When L10 PdZn [P4/mmm] is calculated with r²SCAN, the mean Bader charge (Pd) is -0.48 e and the mean Bader charge (Zn) is 0.48 e.

We ran r²SCAN on Y3Pt2Ag [Cmmm] and found that its mean Bader charge (Y) is 1.71 e, its mean Bader charge (Pt) is -1.95 e and its mean Bader charge (Ag) is -1.21 e.

We ran r²SCAN on Zr2Ni2Al [P4/mbm] and found that its mean Bader charge (Zr) is 1.47 e, its mean Bader charge (Ni) is -1.52 e and its mean Bader charge (Al) is 0.10 e.

We ran r²SCAN+rVV10 on C10H8MnO6 [C2/c] and found that its mean Bader charge (Mn) is 1.59 e, its mean Bader charge (H) is 0.07 e, its mean Bader charge (C) is 0.53 e and its mean Bader charge (O) is -1.24 e.